r2SCAN+rVV10 run on F5 Hg2 Sb1 (P1) finished: shortest Sb–F bond length = 1.95 angstrom, shortest Hg–F bond length = 2.29 angstrom, Hg–Hg nearest-neighbor distance = 2.58 angstrom
DFT-r2SCAN run on As2 Cu1 Tm1 (P4/nmm) finished: shortest Cu–As bond length = 2.49 angstrom, As–As nearest-neighbor distance = 2.72 angstrom, shortest Tm–As bond length = 2.90 angstrom
DFT-r2SCAN run on ordered Ga₀.₁₂₅Al₀.₈₇₅N (Cm) finished: shortest Al–N bond length = 1.88 angstrom, shortest Ga–N bond length = 1.94 angstrom
DFT-r2SCAN run on ordered Mg₀.₂₅Zn₀.₇₅Se (P-43m) finished: shortest Zn–Se bond length = 2.46 angstrom, shortest Mg–Se bond length = 2.55 angstrom
DFT-r2SCAN run on Ba1 Mn2 O5 Y1 (P4/mmm) finished: shortest Mn–O bond length = 1.99 angstrom, shortest Y–O bond length = 2.42 angstrom, shortest Ba–O bond length = 2.78 angstrom
r2SCAN+rVV10 run on MgCd2Cl6 (C2/m) finished: shortest Mg–Cl bond length = 2.51 angstrom, shortest Cd–Cl bond length = 2.62 angstrom
r2SCAN+rVV10 run on SrCaBr4 (P2/m) finished: shortest Ca–Br bond length = 2.90 angstrom, shortest Sr–Br bond length = 3.03 angstrom
r2SCAN+rVV10 run on cinnabar-type HgTe finished: shortest Hg–Te bond length = 2.73 angstrom
r2SCAN+rVV10 run on Ag1 Br6 Cs1 I2 (P1) finished: Br–Br nearest-neighbor distance = 2.45 angstrom, shortest Ag–Br bond length = 2.63 angstrom, shortest I–Br bond length = 2.66 angstrom, shortest Cs–Br bond length = 3.63 angstrom
DFT-r2SCAN run on W2C (Pnnm) finished: shortest W–C bond length = 2.11 angstrom
DFT-r2SCAN run on monoclinic SrAl₂O₄ finished: shortest Al–O bond length = 1.74 angstrom, shortest Sr–O bond length = 2.51 angstrom
DFT-r2SCAN run on Ge4 Lu6 O17 (P2/c) finished: shortest Ge–O bond length = 1.74 angstrom, shortest Lu–O bond length = 2.16 angstrom
DFT-r2SCAN run on Hf3 Mg1 N4 (Pm-3m) finished: shortest Hf–N bond length = 2.24 angstrom, shortest Mg–N bond length = 2.24 angstrom
r2SCAN+rVV10 run on Pb2HgO2Br2 (C2/m) finished: shortest Hg–O bond length = 2.05 angstrom, shortest Pb–O bond length = 2.36 angstrom, shortest Hg–Br bond length = 3.14 angstrom
r2SCAN+U+rVV10 run on Co1 O2 (C2/m) finished: shortest Co–O bond length = 1.86 angstrom
r2SCAN+rVV10 run on SnI2 (P63mc) finished: shortest Sn–I bond length = 3.18 angstrom
DFT-r2SCAN run on B1 N1 Ti2 (Cmcm) finished: B–B nearest-neighbor distance = 1.78 angstrom, shortest Ti–N bond length = 2.00 angstrom
r2SCAN+U+rVV10 run on FeO3 (C2/m) finished: O–O nearest-neighbor distance = 1.20 angstrom, shortest Fe–O bond length = 1.79 angstrom
DFT-r2SCAN run on orthorhombic Cu₂GeSe₃ finished: shortest Ge–Se bond length = 2.37 angstrom, shortest Cu–Se bond length = 2.39 angstrom
r2SCAN+rVV10 run on Cl1 I1 Nb1 Se2 (P-1) finished: Se–Se nearest-neighbor distance = 2.29 angstrom, shortest Nb–Cl bond length = 2.59 angstrom, shortest Nb–I bond length = 2.99 angstrom
r2SCAN+rVV10 run on Ca2LaCu2Ge2 (R-3m) finished: shortest Cu–Ge bond length = 2.44 angstrom, shortest Ca–Cu bond length = 3.05 angstrom, shortest La–Ge bond length = 3.20 angstrom
r2SCAN+rVV10 run on ScTeI (Pmmn) finished: shortest Sc–I bond length = 2.89 angstrom, shortest Sc–Te bond length = 2.91 angstrom
r2SCAN+rVV10 run on S4 Th1 Tl4 (C2/m) finished: shortest Th–S bond length = 2.76 angstrom, shortest Tl–S bond length = 2.91 angstrom
r2SCAN+rVV10 run on In2ZrI6 (R-3) finished: shortest Zr–I bond length = 2.87 angstrom, shortest In–I bond length = 3.39 angstrom
r2SCAN+rVV10 run on Gd1 H2 I1 O2 (P2₁/m) finished: shortest O–H bond length = 0.97 angstrom, shortest Gd–O bond length = 2.35 angstrom, shortest H–I bond length = 2.85 angstrom
DFT-r2SCAN run on Nb₂SnC MAX phase finished: shortest Nb–C bond length = 2.20 angstrom, shortest Nb–Sn bond length = 2.98 angstrom
DFT-r2SCAN run on β′-MoO₃ (P2₁/c) finished: shortest Mo–O bond length = 1.72 angstrom
DFT-r2SCAN run on six-layer hexagonal BaRuO₃ finished: shortest Ru–O bond length = 1.99 angstrom, shortest Ba–O bond length = 2.88 angstrom
r2SCAN+rVV10 run on Br1 S1 Sc1 (Pmmn) finished: shortest Sc–S bond length = 2.56 angstrom, shortest Sc–Br bond length = 2.65 angstrom
r2SCAN+rVV10 run on TaPNCl7 (P21/c) finished: shortest P–N bond length = 1.55 angstrom, shortest Ta–N bond length = 1.86 angstrom, shortest P–Cl bond length = 1.97 angstrom, shortest Ta–Cl bond length = 2.30 angstrom
r2SCAN+rVV10 run on Br8 Cd3 Sn1 (R-3m) finished: shortest Cd–Br bond length = 2.79 angstrom, shortest Sn–Br bond length = 2.95 angstrom
DFT-r2SCAN run on Al1 C1 Ti2 (R-3m) finished: shortest Ti–C bond length = 2.10 angstrom, shortest Ti–Al bond length = 2.90 angstrom